Computed values

* Ge2Si (Imma), strained +0.75% in shear between [001] and [100]: GGA-PBEsol average electron effective mass 0.19 m_e
* MgAg2SnS4 (I-4): GGA-PBE average electron effective mass 0.15 m_e
* Sn3SeO6 (P-1), -1.6% equibiaxial strain in (001): rev-vdW-DF2 average electron effective mass 0.71 m_e
* InGaAlP3 (Cm), pressurized to 4 GPa: GGA-PBE (remark: doubtful) average electron effective mass 0.35 m_e
* Rb5AuSe3 (P-62m): GGA-PBE average electron effective mass 0.25 m_e
* Cd3HgZn2S6 (Cm), +1.2% uniaxial deformation along [100]: RPBE average electron effective mass 0.15 m_e
* LaYGa2O6 (R32), pressurized to 10 GPa: GGA-PBEsol average electron effective mass 0.53 m_e
* ScYAl2O6 (P-3m1): GLLB-SC average electron effective mass 0.47 m_e